Computed values

ordered Sn0.5Ge0.25Si0.25 [#8]; PET-OMat-S (machine-learned potential); modulus of rigidity (Hill average): 32.63 GPa; Young's modulus (Voigt–Reuss–Hill average): 80.01 GPa